amorphous In-Ga-Zn-O (In:Ga:Zn = 3:2:1), O atom (bonded to 2 In, 1 Ga and 1 Zn; 3.84 Å from the defect) at an O vacancy (charge +2; the missing O was bonded to 2 In, 1 Ga and 1 Zn; nearest metals In at 2.3 Å, In at 2.3 Å, Ga at 2.3 Å, Zn at 2.4 Å and Ga at 3.6 Å) | LAK on r2SCAN geometries (remark: such values missed their lab check; a learned potential made the glass; includes a lasting rearrangement of the glass) | ¹⁷O quadrupole coupling constant (C_Q): -3.19 MHz
amorphous Ga-Zn oxide (Ga:Zn = 1:5), O atom (bonded to 3 Zn at 1.89 to 1.92 Å), defect-free, quenched sample 6 | r²SCAN (remark: such values missed their lab check; a learned potential made the glass) | ¹⁷O quadrupole coupling constant (C_Q): 5.34 MHz | electric-field-gradient (EFG) asymmetry η: 0.51
amorphous gallium zinc oxide with an atomic Ga:Zn ratio of 1:2, O atom (bonded to 3 Ga; 2.93 Å from the defect) at an O vacancy holding one H (charge +1; as H on metal; the missing O was bonded to 2 Ga and 1 Zn; nearest metals Zn at 1.9 Å, Ga at 2.0 Å, Ga at 2.4 Å, Zn at 3.2 Å and Ga at 3.3 Å) | HSE06 on r2SCAN geometries (remark: such values missed their lab check; a learned potential made the glass) | ¹⁷O quadrupole coupling constant (C_Q): 5.01 MHz
amorphous gallium zinc oxide with an atomic Ga:Zn ratio of 2:1, O atom (bonded to 3 Ga; 2.49 Å from the defect) at an O vacancy (charge +2; the missing O was bonded to 2 Ga and 1 Zn; nearest metals Ga at 1.8 Å, Zn at 2.3 Å, Ga at 2.4 Å, Ga at 3.1 Å and Ga at 3.1 Å) | r²SCAN (remark: such values missed their lab check; a learned potential made the glass) | ¹⁷O quadrupole coupling constant (C_Q): 4.72 MHz | electric-field-gradient (EFG) asymmetry η: 0.60